First-principles data

Within DFT-HSE06, Sn4AgAu15 (No. 123) (at the lattice parameters of Pd15AgSn4) is found to have a calculated band gap Eg of 0.00 eV.